At the r2SCAN meta-GGA level, AcMgZn2In [I-4m2] shows an interband imaginary permittivity ε″ at 0.5 eV of 46, an interband imaginary permittivity ε″ at 0.75 eV of 49, an interband imaginary permittivity ε″ at 1 eV of 25, an interband imaginary permittivity ε″ at 1.25 eV of 18, an interband imaginary permittivity ε″ at 1.5 eV of 22 and an interband imaginary permittivity ε″ at 2 eV of 22.

At the r²SCAN+rVV10 level, SrLaPd [Cmcm] shows an interband imaginary permittivity ε″ at 3 eV of 5.8 and an interband imaginary permittivity ε″ at 5 eV of 4.1.

At the r2SCAN meta-GGA level, CaRhPdGe₂ [I4̄m2] shows an interband imaginary permittivity ε″ at 3 eV of 9.5 and an interband imaginary permittivity ε″ at 5 eV of 5.6.

At the r2SCAN meta-GGA level, AuSn [I4/mmm] shows an interband imaginary permittivity ε″ at 3 eV of 5.4 and an interband imaginary permittivity ε″ at 5 eV of 3.1.